Simulation summary

4H-SiC, germanium dopant on a carbon site, hexagonal C position in the 4H lattice, charge q = +2, 2 unpaired e⁻, free-carrier scattering omitted, defects at 1E20/cm3, directional avg. by r²SCAN + T-matrix and Boltzmann transport (remark: this method missed its lab check on dopants that give free carriers; the defect's scattering is probably a little low; leaves out scattering by the defect's spin or reorientation; rough, as its electronic state depends on the k-points; the force constants are rough; sensitive to a small gap between the defect's levels) -> lattice thermal conductivity suppression (1 − κ$_L$/κ$_L$,0) at 300 K 69 %, extra thermal resistivity at T = 300 K 5.2 m K/kW